DFT results

Calculations on Ga-doped Ge (30 nm, 4×10²⁰ cm⁻³) on P-doped Ge (1×10¹⁷ cm⁻³) annealed for 0.006 s at 850 °C with VASP (LDA) yield a N_active at the surface of 38.1 10¹⁹ cm⁻³.
Calculations on 22 nm of Si with 4×10²⁰ cm⁻³ P on 1×10¹⁸ cm⁻³ In, after 0.0018 s at 1250 °C with r2SCAN solubility by mass action in a pair-diffusion simulation yield a N_active at the surface of 30.5 10¹⁹ cm⁻³.